Computed values

formula & symmetry & case & method & remark & result & lab value \\
\hline
stranskiite (CuZn2(AsO4)2) & - & - & Boltzmann equation in r2SCAN+U & - & proportion of κ_lat due to intermode phonon tunnelling at 300 K (Boltzmann transport, r²SCAN+U) 5.11 %; mean relative phonon linewidth at 300 K (BTE, r2SCAN+U) 1.99 % & - \\
PrRhIn4 & Pmma & - & r2SCAN+rVV10 & - & formation energy per atom -0.58 eV per atom & - \\
orthorhombic Gd2GaAsO7 & Imma & - & r²SCAN & - & site magnetic moment (max.) 6.82 μ_B; magnetization 0.00 T; E(lowest non-FM order) − E(FM) -3.9 meV per magnetic atom & - \\
orthorhombic lithium potassium sulfate & Pna21 & - & r²SCAN & - & crystal density 2.42 g cm⁻³; energy relative to the most stable decomposition products -4 meV per atom; atomization energy per atom 4.44 eV per atom & KLiSO4 (P63): density = 2.393 g/cm³ \\
monoclinic Tb5Te6 & C2/m & - & r2SCAN+rVV10 & 4f moments left out & magnetic moment 0.00 Bohr magnetons per atom & - \\
monoclinic Fe3CoB4 & Pm & - & r2SCAN, from the optical spectrum & - & intraband plasma energy ħω_p 2.02 eV & - \\
monoclinic BaSrCeZrO6 & P21 & temperature: 300 & r²SCAN & - & c-axis lattice thermal conductivity at 300 K from the Boltzmann transport equation with r2SCAN 2.01 W/m-K & - \\
monoclinic BaGa2As2 & P2/m & temperature: 600, doping: 19 & scattering in proportion to the density of states in r2SCAN with spin-orbit coupling & - & Seebeck coefficient at 600 K and an electron concentration of 10¹⁹ cm⁻³ (scattering rate proportional to the DOS) -129 μV/K; Seebeck coefficient at 600 K and a hole concentration of 10¹⁹ cm⁻³ (scattering rate proportional to the DOS) 150 μV/K & - \\
chalcopyrite BeGeAs2 & - & - & r2SCAN, static, by perturbation theory & - & largest zero-frequency second-harmonic coefficient d for co-polarized fields 59.30 pm/V; powder average of the second-order non-linear coefficient d at zero frequency 43.40 pm/V & - \\
hexagonal CaMgTl & P-62m & (11-21) slab & r²SCAN & - & γ_surf 0.72 J/m² & - \\
Sc3CuGa2 & P-3m1 & (01-13) surface & r²SCAN & - & γ_surf 1.39 J/m² & - \\
orthorhombic La2InGa2 & Cmmm & - & isotropic Eliashberg theory in r2SCAN & - & r2SCAN superconducting transition temperature from isotropic Eliashberg theory including any spin-orbit correction 1.1 K & - \\